Simulation summary

## Cu₅Tl₃O₄ (space group C2)
PBEsol results
Tl-site bond distance averaged over the first neighbor shell: 2.675 Å